gaseous Ge(NMe2) was studied in ωB97M-V//PBE0-D3(BJ), where its ground-state 2S+1 equals 2.
a pair of neutral Rh and Au atoms in vacuum (lowest electronic state found, relative to the separated-atom limit) was studied in scalar-relativistic ωB97M-V (remark: not checked against measurements), where its interaction potential at an internuclear distance of 1.5 Å equals 28.38 eV, its interaction potential at an internuclear distance of 1.6 Å equals 17.65 eV, its interaction potential at an internuclear distance of 1.8 Å equals 5.804 eV, its interaction potential at an internuclear distance of 2 Å equals 0.726 eV, its interaction potential at an internuclear distance of 2.2 Å equals -1.369 eV and its interaction potential at an internuclear distance of 2.4 Å equals -2.122 eV.
Within HSE06 on r2SCAN geometries, an In atom (bonded to 6 O; 3.83 Å from the defect) at an O vacancy (charge +2; the missing O was bonded to 3 In and 1 Zn; nearest metals In at 2.1 Å, In at 2.2 Å, Zn at 2.4 Å, In at 2.8 Å and Zn at 3.5 Å) in a-InGaZnO (In:Ga:Zn = 1:1:2) (remark: such values missed their lab check, which had only other elements; a learned potential made the glass; includes a lasting rearrangement of the glass) is found to have a C_Q (e²qQ/h) of ¹¹⁵In of 181 MHz.
The reaction SiMe(NMe2)3 → C7H20N3Si* + H* (by C-H scission, on the surface's metal atoms; SiMe(NMe2)3 = tris(dimethylamino)(methyl)silane) on bare TiN(100) (1.16 nm² cell, gas at 10 Pa) was studied in transition-state theory on r2SCAN+rVV10 (remark: this method missed its lab check on sticking probabilities), where its Arrhenius activation energy for reaction from the adsorbed state (250 °C) equals 1.50 eV, its log10 of the pre-exponential factor for the reaction from the adsorbed state in s⁻¹ at 250 °C equals 12.7, its log10 of the first-order rate constant for reaction of the adsorbed species, in s⁻¹, at 250 °C equals -1.8, its decadic logarithm of the reverse reaction rate constant, k in s⁻¹, at 250 °C equals 1.0 and its log10 of the reaction probability per surface collision at 250 °C equals -11.6.
a substitutional nitrogen impurity (N_O) in amorphous In-Ga-Zn-O of composition In:Ga:Zn = 5:1:6 (on a fourfold-coordinated O site with Zn neighbors at 1.91, 1.93, 1.94 and 1.98 Å in the defect-free host) was studied in DD-PBE0 (remark: a learned potential made the glass; not checked against measurements, and a related check on crystals missed; one site in one model), where its transition level (+1/-1) below Ec equals 1.31 eV and its transition level (+1/-1) above Ev equals 1.60 eV.
Within PBE0-D3(BJ)//ωB97X-D3(BJ), gaseous WHF4 (name: tetrafluorohydridotungsten) (remark: not checked against measurements) is found to have a first vertical ionization energy of 9.56 eV, an adiabatic IE of 8.88 eV, a vertical electron affinity of 1.58 eV, an electron affinity (adiabatic) of 2.24 eV and a vertical electron detachment energy of the anion of 2.85 eV.
symmetric [12̄10] tilt GB on the (505̄2) plane in hcp Ru was studied in RPBE (remark: the same calculation in r2SCAN missed its lab check), where its grain boundary energy equals 1.534 J m⁻².
A nitrogen dopant on an oxygen site (N_O) in baddeleyite-type hafnium(IV) oxide (3-fold Hf-coordinated O site, mean distance 2.08 Å, total magnetic moment 1 μB for q = +2 and 0 μB for q = +1, metastable configuration for q = +1) was studied in HSE06 (remark: it has rearranged away from the named sites; one charge is never the lowest (negative U); the host also self-traps holes; from an extrapolated curve; such barriers missed their lab check, and real ones can be far lower), where its classical hole-capture energy barrier from the crossing of the configuration-coordinate curves, initial charge +1 equals 0.02 eV.
H at an interstitial site in low-density amorphous InGaZnO₄, ρ = 5.24 g cm⁻³ (Δμ = 0 relative to ½H₂, EF = CBM, sample 7 with 168 atoms) was studied in DD-PBE0 (remark: a learned potential made the glass; the activation energy is too high, to judge by measurements), where its E_f + Em (lowest formation energy, long-range migration barrier), q = +1 equals 0.86 eV.
the gas-phase dissociative electron attachment e⁻ + Ge(OMe)3 → Ge(OMe)2⁻ + OCH3 was studied in B2GP-PLYP-D3(BJ)//ωB97X-D3(BJ) (remark: not checked against measurements), where its thermochemical reaction threshold ΔE(0 K) equals 1.35 eV.
Within r²SCAN, interstitial O in amorphous In-Ga-Zn oxide (In:Ga:Zn = 2:1:1) (at a site where it rests at charge 0 as a peroxide ion, with O bonded to Ga at 1.87 Å, In at 2.22 Å, and O bonded to Zn at 2.12 Å, In at 2.13 Å, In at 2.50 Å, Fermi level at the conduction band minimum, against ½O2) (remark: a learned potential made the glass; not checked against measurements, and a related check on crystals missed; a single hole may be bound too weakly; one site in one model; includes a lasting rearrangement of the glass) is found to have a formation energy at charge -1 of 0.39 eV.
Within DD-PBE0 on HSE06 geometries, a boron dopant on a carbon site (B_C) in beta-carborundum (3C structure, net charge +1, electron spin 1, approximate point group C3v) (remark: the ground state is unsure) is found to have a spin population summed over all B atoms of 0.57 electrons, a spin population summed over all C atoms of 1.05 electrons and a spin population summed over all Si atoms of 0.38 electrons.
Within a mean-field microkinetic model on rev-vdW-DF2 (worse than guessing on published processes), thermal ALD of Ni2Si on Ni-terminated δ-Ni2Si(100) (axes b < a < c) from Ni(iPr-dad)2, then SiH2Cl2 (doses: 10 Pa for 2 s then 100 Pa for 10 s, with 5 s purges, iPr-dad: 1,4-diisopropyl-1,4-diazabutadiene) (remark: this model missed its lab check; growth from the precursor alone may be false; the model has no sink for the precursor's carbon, so any that stays limits growth; some by-products' volatility is assumed; self-limited growth, off the film's composition; the amount may depend on the film's assumed reach) is found to have a net Ni gain per ALD cycle at a substrate temperature of 300 °C of 4.8 atoms/nm² and a net Si gain per ALD cycle at a substrate temperature of 300 °C of 9.3 atoms/nm².
The sodium-platinum pair (Naᵢ–Pt_Si) in diamond cubic elemental silicon [Fd3̄m, no. 227] (net magnetization 1 μB (q = 0), 0 μB (q = -1)) was studied in DD-r2SCAN (remark: the spin is unsure; such values missed their lab check), where its luminescence band width at 0 K for capture of a hole by the defect with charge -1 equals 0.12 eV.
the reaction CH2OH* → CHOH* + H* on Co/Si-terminated CoSi(100) was studied in rev-vdW-DF2, where its dTS(C-H), breaking bond equals 1.72 angstrom, its magnitude of the imaginary vibrational wavenumber at the saddle point, slab kept rigid equals 563 cm^-1, its net charge on the adsorbate at the saddle point (Bader partitioning) equals -0.69 e and its ΔZPE‡ (forward) equals -0.16 eV.
Within r2SCAN ΔSCF on r2SCAN+rVV10 geometries, a C atom (in C12H33HfN4; bonded to 2 H, N and C; C-N 1.48 Å, C-C 1.51 Å) of reacted Hf(NEtMe)4 (turned into C12H33HfN4 (with H from the slab, on O)) on (0001) surface of α-quartz (SiO₂) with 9.7 geminal silanol groups per nm² (adsorbed at an areal density of 0.70/nm²) (remark: not checked against measurements; other products may be lower) is found to have a C 1s CLS relative to C bonded to 2 H, one N and one C in an isolated Hf(NEtMe)4 molecule of 0.72 eV, an initial-state part of the C 1s shift (relative to C bonded to 2 H, N and C in gaseous Hf(NEtMe)4) of 1.21 eV and a final-state (screening) part of the C 1s shift (relative to C bonded to 2 H, N and C in gaseous Hf(NEtMe)4) of -0.49 eV.
Within RPBE, Au [Fm-3m] (in shear on (111) along [-1-12], other stresses relaxed) (remark: the same calculation in r2SCAN missed its lab check; in r2SCAN an instability sets in before the peak) is found to have an ideal shear strength (first maximum of the true stress) of 1.58 GPa.
Within scalar-relativistic CCSD(T), a pair of neutral Ti and Nb atoms in vacuum (lowest electronic state found, head-on collision, vs. center-of-mass energy) (remark: not checked against measurements) is found to have a r_min at 3 eV of 1.541 angstrom, a r_min at 10 eV of 1.417 angstrom, a r_min at 30 eV of 1.247 angstrom, a r_min at 100 eV of 1.017 angstrom, a r_min at 1000 eV of 0.577 angstrom and a r_min at 3000 eV of 0.3965 angstrom.
Within HISS, O vacancy with 2 added H atoms near the amorphous HfO₂/amorphous In₃GaZn₂O₈ interface (0.5 angstroms inside the In₃GaZn₂O₈ (amorphous) from interface 1) (remark: one site in one model; not checked against measurements) is found to have a −ΔE for the capture of 2 free H atoms, EF at the CBM of a-In₃GaZn₂O₈ of 4.07 eV.
Within harmonic transition-state theory on r2SCAN+rVV10//rev-vdW-DF2, the dissociation of adsorbed CH₃CH₂CH₂CH₂ into adsorbed CH₃CH₂CHCH₂ and H on Mo(110) (remark: the same calculation in rev-vdW-DF2 missed its lab check on barriers) is found to have a base-10 logarithm of the forward reaction rate constant in s⁻¹ at 200 °C of 11.4, a base-10 logarithm of the forward reaction rate constant in s⁻¹ at 300 °C of 11.7, a base-10 logarithm of the forward reaction rate constant in s⁻¹ at 400 °C of 12.0 and a log10 kb (s⁻¹ per site, unit coverages) at 300 °C of 5.5.
H loss from SiHOH* to give SiOH* and H* on the Si-terminated (101̄1) facet of hexagonal-phase MoSi₂ was studied in RPBE//rev-vdW-DF2 (remark: not checked against measurements), where its ΔE of reaction with adsorbates at infinite separation equals -0.38 eV.
Heᵢ migration in copper dialuminide [I4/mcm, no. 140] was studied in r²SCAN (remark: not checked against measurements), where its classical migration barrier in the [001] direction (no zero-point correction) equals 0.60 eV and its [001] migration barrier ΔE_mig including zero-point vibrational energy (ZPVE) equals 0.58 eV.
Within RPBE//rev-vdW-DF2, the reaction SiHF3* → SiF3* + H* on Si-terminated IrSi(011) (axes b < a < c) (remark: the reactant is unbound in this method, so this means little) is found to have a forward barrier Ea,fwd, referenced to the adsorbed reactant of 0.28 eV.
A magnesium dopant on a hafnium site (Mg_Hf) in hafnium zirconate [Pc, no. 7] (μ_tot(q = +1) = 1 μB, μ_tot(q = 0) = 0 μB, q = 0 in a metastable atomic configuration) was studied in DD-r2SCAN + one-dimensional multiphonon theory with HSE06 coupling (remark: the same atoms are lower as another defect; the host also self-traps holes; from an extrapolated curve; such values missed their lab check badly, and real capture can be far faster), where its hole-capture cross section of the 0 charge state at room temperature, direct multiphonon process equals 8.1e-15 cm².
Within LDA, a (001)-oriented TiO₂/HfO₂ superlattice in the rutile structure (7 and 1 cation planes in turn, stress-free, space group Pmna, the ideal rutile cell's axes a ≤ b) (remark: the same calculation in r2SCAN+rVV10 missed its lab check; undoped rutile TiO2 comes out much too soft) is found to have a soft-mode frequency along the a axis of 54 cm^-1, a frequency of the b-polarised soft phonon of 54 cm^-1, a soft-mode frequency along the c axis of 74 cm^-1, a proportion of the ionic dielectric response along a arising from the soft phonon of 0.23, a soft-mode fraction of the ionic dielectric constant along b of 0.23 and a fraction of the c-axis ionic permittivity due to the soft mode of 0.16.
Within one-shot HSE06 on r2SCAN+rVV10 orbitals and geometries, a free-standing (-111) film of 3 cation layers cut from monoclinic (P21/c) ZrO2 (in-plane lattice relaxed, with areas as cut, bare) (remark: this method missed its lab check; the k-mesh can miss a band edge) is found to have a depth of the bulk valence band maximum below the average of the two surface vacuum levels of 7.88 eV.
a substitutional nitrogen impurity (N_O) in amorphous In-Ga-Zn-O of composition In:Ga:Zn = 1:4:1 (O site with Ga, Zn and In neighbors at 1.82, 1.96 and 2.08 Å in the pristine host, Fermi level at the CBM, relative to ½N₂ and ½O₂) was studied in r²SCAN (remark: a learned potential made the glass; not checked against measurements, and a related check on crystals missed; a single hole may be bound too weakly; one site in one model), where its formation energy at charge 0 equals 4.49 eV.
Within DD-PBE0, N on O's site in amorphous In-Ga-Zn oxide (In:Ga:Zn = 4:2:3) (at an O site originally bonded to Zn at 2.08 Å, In at 2.11 Å, In at 2.18 Å, In at 2.21 Å) (remark: a learned potential made the glass; not checked against measurements, and a related check on crystals missed; a single hole may be bound too weakly; one site in one model) is found to have a donor ionization energy (+1/0) of 1.22 eV, an acceptor level (0/-1) below Ec of 1.02 eV, a donor level (+1/0) above Ev of 1.73 eV and an acceptor ionization energy (0/-1) of 1.92 eV.
Within r2SCAN+rVV10, Mo_2/Gr (lowest in energy among the flat-lying isomers) is found to have a closest Mo···Mo contact within the cluster of 2.05 angstrom, a min. distance to a surface carbon atom of 2.31 angstrom, a net Bader charge of the cluster of 0.77 e, a sum of the Hirshfeld spin moments of the cluster atoms of 1.2 Bohr magnetons and an E_adh (vs. isolated cluster at its as-adsorbed geometry, positive if bound) of 0.53 eV.
Within PBE0-D3(BJ)//ωB97X-D3(BJ), Cl atom loss from gaseous CoOCl to form CoO (remark: not checked against measurements) is found to have a 0 K bond dissociation energy of 4.13 eV.
Within rev-vdW-DF2//r2SCAN+rVV10, the reaction MoCl5 → MoCl4* + Cl* at a full inhibitor layer of 1,2-ethanedithiol (bound by ethanedithiol → C2H4* + 2 S* + H2; 2.0 per nm²) on bare W(110) slab (surface cell area 1.48 nm²) (remark: not checked against measurements; from a constrained structure, not a true saddle; the inhibitors move aside, over an unknown barrier) is found to have an ETS relative to the separated reactants of -1.72 eV and an increase in TS energy caused by the inhibitor, relative to the uninhibited surface, each at its best site of 4.41 eV.
Ca substituting for Cd at the (111) coherent twin boundary in cadmium(II) telluride [F4̄3m, no. 216] (ortho-twin, in the 0 charge state) was studied in r²SCAN (remark: not checked against measurements), where its ΔE_seg (site adjacent to the fault plane, nearest position, negative = segregation favored) equals -0.019 eV, its E_seg at the most stable site near the fault, negative for binding equals -0.023 eV and its change in fault energy per 1% of sites, estimated for a dilute random solid solution equals -0.3 mJ/m².